Computed values

We ran LAK on r2SCAN geometries on a Ga atom (bonded to 4 O; 3.06 Å from the defect) at interstitial H (charge -1; as a hydroxyl; nearest metals Zn at 2.3 Å, Zn at 2.4 Å, Zn at 2.5 Å, Zn at 2.6 Å and In at 2.8 Å) in amorphous multicomponent oxide with In, Ga and Zn cations in a mole ratio of 2:1:3 (remark: such values missed their lab check; a learned potential made the glass; metals trap two of the electrons, and in HSE06 such forms are almost never as stable as charge +1; includes a lasting rearrangement of the glass) and found that its nuclear quadrupole coupling constant C_Q of ⁷¹Ga is 13.7 MHz.
When a Ga atom (bonded to 4 O; 3.70 Å from the defect) at an O vacancy holding two H (charge +2; as one H on metal and a hydroxyl; the missing O was bonded to 3 Ga; nearest metals Ga at 1.9 Å, Ga at 2.0 Å, Ga at 2.4 Å, In at 3.3 Å and Ga at 3.3 Å) in amorphous indium gallium oxide with an atomic In:Ga ratio of 1:1 is calculated with LAK on r2SCAN geometries (remark: such values missed their lab check; a learned potential made the glass), the nuclear quadrupole coupling constant C_Q of ⁷¹Ga is 18.9 MHz.
When a Ga atom (bonded to 4 O; 2.94 Å from the defect) at an O vacancy (charge +2; the missing O was bonded to 3 Ga; nearest metals Ga at 2.2 Å, Ga at 2.3 Å, Ga at 2.4 Å, Ga at 2.9 Å and Ga at 3.3 Å) in amorphous gallium zinc oxide with an atomic Ga:Zn ratio of 5:1 is calculated with HSE06 on r2SCAN geometries (remark: such values missed their lab check; a learned potential made the glass), the nuclear quadrupole coupling constant C_Q of ⁷¹Ga is 15.1 MHz.
When a Ga atom (bonded to 4 O at 1.81 to 1.84 Å) in amorphous In-Ga oxide (In:Ga = 1:5) (defect-free, quenched sample 5) is calculated with r2SCAN with semicore states (remark: such values missed their lab check; a learned potential made the glass), the nuclear quadrupole coupling constant C_Q of ⁷¹Ga is 11.4 MHz.
We ran r²SCAN on a Ga atom (bonded to 5 O; to 4 O without the defect; 3.12 Å from the defect) at an O vacancy holding one H (charge +1; as H on metal; the missing O was bonded to 2 Ga and 1 Zn; nearest metals Zn at 1.6 Å, Ga at 1.7 Å, Ga at 3.1 Å, Ga at 3.1 Å and Ga at 3.3 Å) in amorphous multicomponent oxide with In, Ga and Zn cations in a mole ratio of 1:4:1 (remark: such values missed their lab check; a learned potential made the glass) and found that its nuclear quadrupole coupling constant C_Q of ⁷¹Ga is -11.2 MHz and its quadrupolar asymmetry parameter η$_{Q}$ is 0.79.
We ran LAK on r2SCAN geometries on a Ga atom (bonded to 5 O; to 4 O without the defect; 2.40 Å from the defect) at interstitial H (charge -1; as a hydroxyl; nearest metals Ga at 2.4 Å, Ga at 2.4 Å, In at 3.0 Å, In at 3.0 Å and Zn at 3.3 Å) in amorphous In-Ga-Zn oxide (In:Ga:Zn = 3:1:1) (remark: such values missed their lab check; a learned potential made the glass; metals trap two of the electrons, and in HSE06 such forms are almost never as stable as charge +1; includes a lasting rearrangement of the glass) and found that its nuclear quadrupole coupling constant C_Q of ⁷¹Ga is 8.0 MHz.
When a Ga atom (bonded to 5 O at 1.82 to 2.10 Å) in amorphous multicomponent oxide with In, Ga and Zn cations in a mole ratio of 2:3:1 (quenched structure 3, no defects) is calculated with LAK on r2SCAN geometries (remark: such values missed their lab check; a learned potential made the glass), the nuclear quadrupole coupling constant C_Q of ⁷¹Ga is 17.3 MHz.
When a Ga atom (bonded to 4 O; 3.73 Å from the defect) at an O vacancy with one H 3.6 Å away (charge -1; as H on metal; the missing O was bonded to 2 Ga and 1 Zn; the metals nearest to the vacant site are Ga at 1.5 Å, Ga at 1.6 Å, Zn at 2.1 Å, Ga at 3.2 Å and Ga at 3.2 Å) in amorphous gallium zinc oxide with an atomic Ga:Zn ratio of 2:1 is calculated with LAK on r2SCAN geometries (remark: such values missed their lab check; a learned potential made the glass; metals trap two of the electrons; includes a lasting rearrangement of the glass), the nuclear quadrupole coupling constant C_Q of ⁷¹Ga is -14.7 MHz.
When a Ga atom (bonded to 4 O; 2.38 Å from the defect) at an O vacancy with one H 2.4 Å away (charge -1; as H on metal; the missing O was bonded to 4 Ga; the metals nearest to the vacant site are Ga at 1.2 Å, Ga at 1.5 Å, Ga at 3.2 Å, Ga at 3.4 Å and Ga at 3.4 Å) in amorphous form of Ga$_{2}$O$_{3}$ is calculated with LAK on r2SCAN geometries (remark: such values missed their lab check; a learned potential made the glass; metals trap two of the electrons), the nuclear quadrupole coupling constant C_Q of ⁷¹Ga is 18.9 MHz.
When a Ga atom (bonded to 4 O; 2.56 Å from the defect) at interstitial H (charge -1; as a hydroxyl; nearest metals Ga at 2.3 Å, Ga at 2.6 Å, Zn at 2.6 Å, Ga at 2.7 Å and In at 2.9 Å) in amorphous In-Ga-Zn oxide (In:Ga:Zn = 3:2:1) is calculated with LAK on r2SCAN geometries (remark: such values missed their lab check; a learned potential made the glass; it may ionize in a larger cell; metals trap two of the electrons, and in HSE06 such forms are almost never as stable as charge +1), the nuclear quadrupole coupling constant C_Q of ⁷¹Ga is -23.8 MHz.
When a Ga atom (with a share of the trapped electrons; neighbours O at 1.87, 1.87 and 2.04 Å; nearest metal Zn at 2.40 Å; 1.45 Å from the defect) at an O vacancy with one H 2.7 Å away (charge -1; as H on metal; the missing O was bonded to 1 Ga and 2 Zn; the metals nearest to the vacant site are Ga at 1.4 Å, Zn at 1.8 Å, Ga at 2.9 Å, Zn at 3.4 Å and Ga at 3.7 Å) in low-density amorphous InGaZnO$_{4}$ (5.53 g/cm³) is calculated with LAK on r2SCAN geometries (remark: such values missed their lab check; a learned potential made the glass; metals trap two of the electrons, and in HSE06 such forms are almost never as stable as charge +1), the nuclear quadrupole coupling constant C_Q of ⁷¹Ga is -30.8 MHz and the quadrupolar asymmetry parameter η$_{Q}$ is 0.78.
We ran LAK on r2SCAN geometries on a Ga atom (bonded to 5 O at 1.83 to 2.08 Å) in amorphous multicomponent oxide with In, Ga and Zn cations in a mole ratio of 1:2:1 (quenched structure 6, no defects) (remark: such values missed their lab check; a learned potential made the glass) and found that its nuclear quadrupole coupling constant C_Q of ⁷¹Ga is -19.7 MHz.
When a Ga atom (bonded to 4 O; 2.67 Å from the defect) at interstitial H (charge -1; as H on metal; nearest metals Zn at 1.6 Å, In at 2.2 Å, Zn at 2.6 Å, Ga at 2.7 Å and Ga at 3.1 Å) in amorphous multicomponent oxide with In, Ga and Zn cations in a mole ratio of 1:3:6 is calculated with r²SCAN (remark: such values missed their lab check; a learned potential made the glass; usually not the lowest form at this charge; includes a lasting rearrangement of the glass), the nuclear quadrupole coupling constant C_Q of ⁷¹Ga is -13.5 MHz and the quadrupolar asymmetry parameter η$_{Q}$ is 0.32.
When a Ga atom (bonded to 4 O at 1.82 to 1.86 Å) in amorphous In-Ga oxide (In:Ga = 1:2) (defect-free, quenched sample 6) is calculated with LAK on r2SCAN geometries (remark: such values missed their lab check; a learned potential made the glass), the nuclear quadrupole coupling constant C_Q of ⁷¹Ga is -9.6 MHz.
We ran LAK on r2SCAN geometries on a Ga atom (bonded to 4 O; 3.72 Å from the defect) at interstitial H (charge -1; as H on metal; nearest metals Zn at 1.6 Å, Ga at 1.7 Å, Ga at 3.5 Å, In at 3.5 Å and In at 3.6 Å) in amorphous In-Ga-Zn oxide (In:Ga:Zn = 1:1:2) (remark: such values missed their lab check; a learned potential made the glass; usually not the lowest form at this charge; the sign means little, as η is near 1) and found that its nuclear quadrupole coupling constant C_Q of ⁷¹Ga is 15.6 MHz.
We ran HSE06 on r2SCAN geometries on a Ga atom (bonded to 4 O; 3.65 Å from the defect) at interstitial H (charge +1; as a hydroxyl; nearest metals In at 2.6 Å, Ga at 2.6 Å, In at 2.7 Å, In at 2.8 Å and In at 3.5 Å) in amorphous In-Ga oxide (In:Ga = 2:1) (remark: such values missed their lab check; a learned potential made the glass) and found that its nuclear quadrupole coupling constant C_Q of ⁷¹Ga is -17.7 MHz.